* amorphous mixed oxide of indium, gallium and zinc in the atomic proportions 1:4:1, O atom (bonded to 2 Ga and 1 Zn; to 3 Ga without the defect; 1.68 Å from the defect) at an O vacancy holding one H (charge -1; as H on metal; the missing O was bonded to 2 Ga; nearest metals Ga at 1.9 Å, Ga at 2.3 Å, Zn at 2.6 Å, Ga at 2.9 Å and Zn at 3.0 Å): HSE06 on r2SCAN geometries (remark: such values missed their lab check; a learned potential made the glass; metals trap two of the electrons, and in HSE06 such forms are almost never as stable as charge +1) quadrupole coupling C_Q of ¹⁷O 4.93 MHz